Simulation summary

We ran r2SCAN meta-GGA on tetragonal BaLaFe<sub>2</sub>O<sub>5</sub> (P4/mmm, no. 123) (AFM, alternating (001) planes) and found that its magnetic moment is 0.03 μB/atom.